Computed values

Formula	Space group	System	Method	Result	experiment
NaCa7	Fm-3m	-	r²SCAN	volume 43 Å³ per atom	-
CoPO4·H2O	C2/c	-	r²SCAN+U	formation energy -1.7 eV per atom	-
TlAlF4	P4/mbm	-	r²SCAN	density 6.19 g/cm³; energy above competing phases -22 meV/atom; cohesive energy 4.79 eV/atom	TlAlF4 (phase not stated): density 6.1 g/cm³
LaMnNi4	P63/mmc	-	r²SCAN	lead of parallel spins over the best other order 101 meV per magnetic atom	-
LaVO4	P6222	-	PBE	formation energy -3.0 eV per atom	-
CuFe2O4	Cm	-	r²SCAN	formation energy -1.4 eV per atom	CuFe2O4 (phase not stated): formation enthalpy -230.69 kcal/mol, or -1.4291 eV/atom (single crystal, 298 K)
BaSr6Pd	I4/m	-	r²SCAN	formation energy -0.1 eV per atom	-
LiTaN2	R-3m	-	HSE06	calculated band gap 2.1 eV	-
CsCuMnF6	C2/c	-	r²SCAN+U	magnetic moment 0.0 μB per atom	-
TlFe4S5	C2/m	-	r²SCAN	formation energy -0.6 eV per atom	-
K2CuScBr6	P21/c	without spin polarization	r²SCAN+rVV10	density 3.97 g/cm³; cohesive energy 3.54 eV/atom	-
KGdF4	P4/mmm	-	r²SCAN	shear modulus 35 GPa; Young's modulus 90 GPa	-
CsNa2Au3As2	R-3m	-	r²SCAN+rVV10	shear modulus 14.5 GPa; Young's modulus 37.9 GPa	-
CsPbCl3	R-3	-	HSE06	calculated band gap 4.8 eV	-
TlBr	F-43m	-	PBE	magnetic moment 0.0 μB per atom	-
AlBAs2	I-42d	-	HSE06	calculated least direct gap 1.46 eV	-
BaPb2F6	P-62m	-	HSEsol	formation energy -2.9 eV per atom	-
ThPtSi	I41md	-	r²SCAN	shear modulus 42 GPa; Young's modulus 115 GPa	-
InSbS3	Pnma	-	r²SCAN+rVV10	density 4.67 g/cm³; energy above competing phases -11 meV/atom; cohesive energy 3.49 eV/atom	-
LaLuCo4B4	P4/mmm	-	r²SCAN	magnetic moment 0.0 μB per atom	-
HgSe2	C2/m	-	optB86b-vdW	volume 28 Å³ per atom	-
HfMnP	Pnma	-	r²SCAN	formation energy -1.0 eV per atom	-
Mg4Mn5(AsO4)6	Pc	element: Mg	r²SCAN+U	calculated band gap with all the Mg removed 0.53 eV	-
KAuI3	P21/c	-	PBE	formation energy -0.7 eV per atom	-
CrF2	P21/c	-	r²SCANh	magnetic moment 1.3 μB per atom	-
NiMn2S3	P63/mcm	-	r²SCAN	spin polarisation of a current along its best direction 0.0 %; largest altermagnetic splitting 0.00 eV; mean altermagnetic splitting 0.000 eV; lead of the best altermagnetic order over the best other -11.8 meV per magnetic atom	-
CoS	F-43m	-	r²SCAN+rVV10	formation energy -0.4 eV per atom	CoS (β, P63/mmc): formation enthalpy -19.8 kcal/mol (298 K)
LiMnGeF7	P2	-	r²SCAN+rVV10	volume 11 Å³ per atom	-
Ca2BiO2(AsO4)	Cmc21	-	r²SCAN, at 0 K, by one route	spontaneous polarisation 15.2 μC/cm²	-
NiZr3S6	R-3	-	r²SCAN	volume 20 Å³ per atom	-
NaNbO3 (phase Q)	-	-	PBE	formation energy -2.5 eV per atom	NaNbO3 (Pbcm): formation enthalpy -1315.9 kJ/mol (298 K)
Si2B2O7	C2	-	r²SCAN	density 2.62 g/cm³; energy above competing phases 23 meV/atom; cohesive energy 6.56 eV/atom	-